Computed values

Q: What does r2SCAN molecular dynamics give for the recoil ejection of MoH from the surface of (110) surface of molybdenum, initially bare, with 14.3 hydrogen atoms added per square nanometer (kick along the outward normal to the group MoH as a whole with ligands that it shared with its neighbours, which has 10 Mo-Mo, 2 Mo-H and 2 H-Mo bonds to the surface and whose Mo lies 1.08 Å below the highest atom, 0.84 nm² cell at 0 K) (remark: not checked against measurements)?
A: The est. post-escape outward K.E. of Mo (recoil energy 8.426 eV) is 0.10 eV and the est. post-escape outward K.E. of Mo (recoil energy 12.2 eV) is 3.98 eV.